Simulation summary

crystal, functional, remark, result
"a-ZrO2/crystalline Ta3Zr interface, with 2 O/nm² at the interface", r2SCAN with HSE06 band edges, a learned potential made the glass; doubtful, EF − Ev at the interface 4.166 eV
zinc-blende BN(110) with a NbSb2(20-1) overlayer, r2SCAN+rVV10, this method failed a lab check: work of separation, work per unit area to separate the interface into two free surfaces 0.45 J/m²
V3Pd on ZnO(0001), DFT (r2SCAN), -, interface energy E_int -0.92 J/m²
BaAg5(0001) with a Sb2Te(0001) overlayer, r2SCAN+rVV10, -, work per unit area to separate the interface into two free surfaces 1.00 J/m²; shortest nearest-neighbor distance across the interface 2.74 angstrom; contact potential difference Φ(Sb2Te) − Φ(BaAg5) 0.41 eV